First-principles data

Task: estimate the LDA result for tetragonal (P42/nmc) ZrO2 with Y on 12.5% of the cation sites and W on 6.25% of the cation sites (stress-free, one quasi-random Zr26Y4W2O64 cell) (remark: not checked against measurements).
Answer: ε∞ (mean) 5.52

Q: What does PBEsol give for ZrO2 with the monoclinic P21/c structure and dual cation substitution by Si (6.25%) and Sn (6.25%) (stress-free, Zr28Si2Sn2O64 SQS supercell, one configuration) (remark: not checked against measurements; a more distorted form of the stress-free monoclinic phase is lower)?
A: The ε∞ (mean) is 5.17.

Q: What does PBEsol give for monoclinic (P21/c) HfO2 with In on 12.5% of the cation sites and compensating vacancies on 3.12% of the O sites (stress-free, one quasi-random Hf28In4O62 cell) (remark: not checked against measurements)?
A: The ε∞ (mean) is 4.86.

Q: What does r2SCAN give for monoclinic (P21/c) Hf0.5Zr0.5O2 with Lu on 18.8% of the cation sites and compensating vacancies on 4.69% of the O sites (stress-free, one quasi-random Hf13Zr13Lu6O61 cell) (remark: not checked against measurements)?
A: The ε∞ (mean) is 4.49.

Task: estimate the HSE06 result for polar orthorhombic (Pca21) ZrO2 with Sc on 3.12% of the cation sites and V on 3.12% of the cation sites (stress-free, one quasi-random Zr30ScVO64 cell) (remark: not checked against measurements).
Answer: ε∞ (mean) 4.72

Q: What does r2SCAN give for tetragonal (P42/nmc) HfO2 with In on 3.12% of the cation sites and Nb on 3.12% of the cation sites (stress-free, one quasi-random Hf30InNbO64 cell) (remark: not checked against measurements; the tetragonal cell is distorted, and is tetragonal only on average)?
A: The ε∞ (mean) is 4.75.

Task: estimate the HSE06 result for Hf0.5Zr0.5O2 with the monoclinic P21/c structure and dual cation substitution by Ge (6.25%) and Ti (6.25%) (stress-free, Hf14Zr14Ge2Ti2O64 SQS supercell, one configuration) (remark: not checked against measurements).
Answer: ε∞ (mean) 4.45

Task: estimate the LDA result for Tm-doped polar orthorhombic ZrO2 (Pca2₁) with Tm on 18.8% of cation sites and charge-compensating vacancies on 4.69% of O sites (stress-free, Zr26Tm6O61 SQS supercell, one configuration) (remark: not checked against measurements; the polar phase is strongly distorted).
Answer: ε∞ (mean) 5.24